Calculated properties

crystal; space group; method; remark; ΔEf [eV per atom]
In₈Pb₂AsP₃; Pm; HSE06 hybrid DFT; -; -0.06
InGa₃P₃Sb; P3m1; PET-MAD-S 1.6 (machine-learned potential); -; -0.34
Cs₂Rb₂NiPdSe₄; Pmm2; BLYP; doubtful: it includes the strain energy of another functional's geometry; -0.93
Ti2Br5I; Amm2; SOGGA; doubtful: it includes the strain energy of another functional's geometry; -1.34
Al₃PSeS₂; Cm; r²SCAN+rVV10; -; -0.73
CrAgTe₄; P2/m; HSE06 hybrid DFT; doubtful: it includes the strain energy of another functional's geometry; -0.17
PbMnC₂O₆; R3̄m; r2SCAN meta-GGA; -; -1.60
In₂AsP; Imm2; DFT (PBEsol); -; -0.04
IrPd₅Si₃; I4̄m2; BEEF-vdW; -; -0.57
ScGaN₂; Cm; r2SCAN meta-GGA; -; -1.16
Ag₂CuSiO₄; I4̄; SCAN; doubtful: it includes the strain energy of another functional's geometry; -1.31
BaBiCuS₃; Cmcm; DFT (PBEsol); -; -0.98
CoAg3Au3In5; P3m1; N12; -; 0.11
Ba₂GaTe₄; P2₁/m; r2SCAN meta-GGA; -; -1.35
SrCaNi₂O₄; I4/mmm; r2SCAN meta-GGA; -; -2.05
Pb₇Si₄C₃; R3m; DFT (PBEsol); -; 0.74